According to a collision-limit estimate on r2SCAN-D4//PBE0-D3(BJ) with Lindemann falloff, the gas-phase reaction WOBr → WBr + O (remark: not checked against measurements) has a decadic logarithm of the maximum rate coefficient in s⁻¹ at 300 °C in 100 Pa of N2 of -56.0.
According to a collision-limit estimate on CCSD(T)//PBE0-D3(BJ) with Lindemann falloff, the gas-phase reaction Ru(C6H6)(chd) → Ru(chd) + C6H6 (chd: 1,3-cyclohexadiene) (remark: not checked against measurements) has a decadic logarithm of the maximum rate coefficient in s⁻¹ at 300 °C in 100 Pa of N2 of -11.3.
At the a collision-limit estimate on CCSD(T)//PBE0-D3(BJ) with Lindemann falloff level, the gas-phase reaction Al(CH3)ClI → AlClI + CH3 (remark: not checked against measurements) shows a decadic logarithm of the maximum rate coefficient in s⁻¹ at 300 °C in 100 Pa of N2 of -13.7.
At the a collision-limit estimate on ωB97M(2)//PBE0-D3(BJ) with Lindemann falloff level, the gas-phase reaction Al(CH3CH(CH2)CH3)Cl2 → Al(CH3CHCH2)Cl2 + CH3 (remark: not checked against measurements) shows a decadic logarithm of the maximum rate coefficient in s⁻¹ at 300 °C in 100 Pa of N2 of -11.9.
According to a collision-limit estimate on r2SCAN-D4//PBE0-D3(BJ) with Lindemann falloff, the gas-phase reaction Zr(N(CH3)2)3Cp → Zr(N(CH3)2)2(CH3N)Cp + CH3 (remark: not checked against measurements) has a decadic logarithm of the maximum rate coefficient in s⁻¹ at 300 °C in 100 Pa of N2 of -7.3.
According to a collision-limit estimate on PBE0-D3(BJ) with Lindemann falloff, the gas-phase reaction Al(C2H5)2F → Al(C2H5)(CH2)F + CH3 (remark: not checked against measurements) has a decadic logarithm of the maximum rate coefficient in s⁻¹ at 300 °C in 100 Pa of N2 of -12.0.
At the transition-state theory on r2SCAN-D4//PBE0-D3(BJ) with Lindemann falloff level, the gas-phase reaction Sc(Me-amd)3 → Sc(CH3NC(CH2)NCH3)(Me-amd) + HMe-amd (HMe-amd: N,N'-dimethylacetamidine, Me-amd: N,N'-dimethylacetamidinate) (remark: the same calculation in ωB97M-V missed its lab check on main-group rates; the saddle lies below the separated products) shows a decadic logarithm of the maximum rate coefficient in s⁻¹ at 300 °C in 100 Pa of N2 of -6.2.
At the a collision-limit estimate on PBE0-D3(BJ) with Lindemann falloff level, the gas-phase reaction WCl4 → WCl3 + Cl (remark: not checked against measurements) shows a decadic logarithm of the maximum rate coefficient in s⁻¹ at 300 °C in 100 Pa of N2 of -17.1.
At the a collision-limit estimate on PBE0-D3(BJ) with Lindemann falloff level, the gas-phase reaction Al(C2H5)2Br → Al(C2H5)(CH2)Br + CH3 (remark: not checked against measurements) shows a decadic logarithm of the maximum rate coefficient in s⁻¹ at 300 °C in 100 Pa of N2 of -11.8.
At the a collision-limit estimate on ωB97M-V//PBE0-D3(BJ) with Lindemann falloff level, the gas-phase reaction RuOF4 → RuOF3 + F (remark: not checked against measurements) shows a decadic logarithm of the maximum rate coefficient in s⁻¹ at 300 °C in 100 Pa of N2 of -8.1.
At the a collision-limit estimate on ωB97M(2)//PBE0-D3(BJ) with Lindemann falloff level, the gas-phase reaction CHCCHO → CHCCO + H (remark: not checked against measurements) shows a decadic logarithm of the maximum rate coefficient in s⁻¹ at 300 °C in 100 Pa of N2 of -18.3.
At the transition-state theory on ωB97M(2)//PBE0-D3(BJ) with Lindemann falloff level, the gas-phase reaction Al(N(CH3)2)2(EtCp) → Al(cyclo[C(CHCH3)CHCHCHCH])(N(CH3)2) + HN(CH3)2 (remark: the same calculation in ωB97M-V missed its lab check on main-group rates; the saddle lies below the separated products) shows a decadic logarithm of the maximum rate coefficient in s⁻¹ at 300 °C in 100 Pa of N2 of -1.7.
At the a collision-limit estimate on PBE0-D3(BJ) with Lindemann falloff level, the gas-phase reaction Ir(CH2CHCHCH2)Cp → IrCp + CH2CHCHCH2 (remark: not checked against measurements; the products need a change of spin) shows a decadic logarithm of the maximum rate coefficient in s⁻¹ at 300 °C in 100 Pa of N2 of -21.3.
At the a collision-limit estimate on ωB97M-V//PBE0-D3(BJ) with Lindemann falloff level, the gas-phase reaction AlH(CH3)Br → Al(CH3)Br + H (remark: not checked against measurements) shows a decadic logarithm of the maximum rate coefficient in s⁻¹ at 300 °C in 100 Pa of N2 of -16.0.
At the a collision-limit estimate on ωB97M-V//PBE0-D3(BJ) with Lindemann falloff level, the gas-phase reaction SiI3N(CH3)2 → SiI2N(CH3)2 + I (remark: not checked against measurements) shows a decadic logarithm of the maximum rate coefficient in s⁻¹ at 300 °C in 100 Pa of N2 of -8.0.
At the a collision-limit estimate on ωB97M-V//PBE0-D3(BJ) with Lindemann falloff level, the gas-phase reaction SiBr2Cl2 → SiBrCl2 + Br (remark: not checked against measurements) shows a decadic logarithm of the maximum rate coefficient in s⁻¹ at 300 °C in 100 Pa of N2 of -17.7.